DFT results

an N vacancy near the interface of Si3N4 on the polar faces of GaN (5.3 Å into the amorphous Si3N4 from interface 2, the N face, (000-1), of GaN against Si3N4, at a site bonded to 3 Si) was studied in r²SCAN (remark: one site in one model; includes a wider rearrangement of the stack; the defect moves or rebonds away from this site; not converged with the cell's size; the same calculation in HSE06 missed its lab check), where its effective U for charge state +2 equals -0.77 eV. The hydrogen-zinc pair (H_i–Zn_Ga) in InGaZnO4 (space group P2/m) (Ga and Zn ordered in rows, charge 0, Cs symmetry, local vibrational mode: the 3rd highest of 3, a bend or wag of H across its bond to O) was studied in r²SCAN, where its kinetic energy distribution (KED) fraction for the H atom in the defect equals 0.91 and its modal KE fraction (O neighbour, 0.97 Å from defect H) equals 0.04. Within rev-vdW-DF2//r2SCAN+rVV10, the reaction Hf* + 4 F* + 4 Al(CH3)3(g) → Hf vacancy + Hf(CH3)4(g) + 4 AlF(CH3)2(g) at a top Hf atom (originally bonded to 5 F and 1 O) on amorphous HfO2 with 6.7 F per nm² (1.19 nm² cell) (remark: r2SCAN+rVV10 missed its lab check on which materials etch; one patch of a glass that a learned potential made; the surface is metastable, as it has a lower form) is found to have a ΔE_overall per atom removed of 4.61 eV. Within r2SCAN with spin–orbit coupling, L12 Pt3Zn (space group Pm-3m) (r2SCAN structure) is found to have a resistivity–mean free path product, constant-λ approximation of 7.39 ×10⁻¹⁶ Ω m².